DFT (PBE) gives AlInCu2O4 (C2/m) (uniaxially strained by +1% along [100]) an E_strained − E_unstrained of 1.044 meV per atom and a uniaxial stress (tension positive) of 2.771 GPa.
DFT (PBE) predicts that Sn2Ge3SiN8 (Pm) (+1% equibiaxial strain in (001)) has an E_strained − E_unstrained of 1.997 meV per atom and an average of the two in-plane principal stresses (tension taken as positive) of 2.466 GPa.
GFN1-xTB (tight binding) gives ordered Sn0.5Ge0.25Si0.25 (Pm) (under +1.2% shear between [010] and [100]) an E_strained − E_unstrained of -1.891 meV per atom and a τ of 0.118 GPa.
Stillinger-Weber (force field) predicts that Hg7SeSTe5 (Cm) (-0.75% equibiaxial strain in (001)) has an E_strained − E_unstrained of 0.777 meV per atom and an average of the two in-plane principal stresses (tension taken as positive) of -0.531 GPa.